Simulation summary

Compound	Symmetry	System	Method	Remark	Hole effective mass mh* harmonically averaged over directions [m_0]
Na2Mg2CS	P4mm, #99	(001) plane strained biaxially by -0.75%	PW91	doubtful	1.059
NaLiH2	P4/mmm, #123	(001) plane strained biaxially by +1%	r2SCAN meta-GGA	-	0.750
WMo3S6Se2	Cm, #8	under an applied pressure of 2 GPa	PBE+D3(BJ)	-	0.700
CaSO4	F-43m, #216	under an applied pressure of 2 GPa	SCAN	doubtful: the differences between the cells may be largely numerical noise or rounding	3.836
Hf3ZrO8	P-4m2, #115	-	GGA-PBE	doubtful	1.239
geikielite (MgTiO3)	R-3	-1% uniaxial strain along [11-20]	GGA-PBEsol	doubtful	1.820
SrC2-II	C2/c, #15	-	rSCAN	doubtful	2.873
Li2ZrTeO6	R3, #146	-	DFT-LDA	doubtful	2.535